crystal & space group & case & theory & lowest optical phonon at the zone centre (negative if imaginary) [cm⁻¹] \\
\hline
La2GaScO6 & P4/mmm & - & DFT (LDA) & -122.4 \\
orthorhombic AgCuS & Cmcm, No. 63 & biaxially strained by -3.6% in the (010) plane, cell otherwise fixed & DFT-PBE & 33.78 \\